Calculated properties

## hafnon (hafnium(IV) silicate), defect pair of boron replacing silicon and a silicon-on-hafnium antisite, in its lowest form at each charge
DD-r2SCAN results
remark: the pair may not be bound; not checked against measurements
relaxation volume in charge state -3 with the Fermi level at the valence band maximum: 5.9 Å3
ΔV_rel (q = -3, E_F = E_C): -5.7 Å3
linear strain dependence of the formation energy under in-plane biaxial tension on (001), defect charge -3, Fermi level pinned at the valence band edge: -135 meV/%
lowest slope of formation energy vs. tensile strain among defect orientations, uniaxial stress along [100], charge -3, Fermi level at the valence band maximum: -64 meV/%
max. dE_f/dε over orientations (uniaxial stress ∥ [100], tensile ε > 0, q = -3, E_F = E_VBM): -63 meV/%

## amorphous In-Ga-O with In:Ga = 1:2, O atom (bonded to 1 In and 2 Ga; 3.49 Å from the defect) at an O vacancy (charge 0; the missing O was bonded to 2 In and 2 Ga; nearest metals In at 1.8 Å, Ga at 2.1 Å, Ga at 2.1 Å, In at 2.6 Å and Ga at 3.3 Å)
HSE06 on r2SCAN geometries results
remark: such values missed their lab check; a learned potential made the glass
¹⁷O quadrupolar coupling constant C_Q: 4.79 MHz

## beta-gallia, defect pair of indium replacing gallium and sulfur replacing oxygen, charge +1, spin 1/2, on the O site with 3 Ga at a mean 1.91 Å and the Ga site with 6 O at a mean 2.00 Å, about C1 symmetry, nucleus: Ga with 6 O at 1.92 to 2.06 Å, 3.17 Å from the atom with the most spin
PBEsol on HSE06 geometries results
remark: this charge is never the stable one
e²qQ/h for ⁶⁹Ga: 9.40 MHz
net unpaired spin inside the atomic Voronoi polyhedron: -0.003 electrons

## α-aluminium oxide, defect pair of fluorine replacing oxygen and zinc replacing aluminum, charge -1, spin 1/2, about C1 symmetry, nucleus: Zn with 3 O at 1.93 to 2.24 Å and 1 F at 2.06 Å, part of the defect and with the most spin
HSE06 hybrid DFT results
remark: this charge is never the stable one
eQV_zz/h (⁶⁷Zn): 19.8 MHz
η_Q: 0.79
net unpaired spin inside the atomic Voronoi polyhedron: 0.224 electrons
s contribution to the site's PAW-sphere spin magnetisation: 0.095 electrons
site-projected net spin of p character (PAW sphere): 0.038 electrons
N_d↑ − N_d↓ in the atom's PAW sphere: 0.005 electrons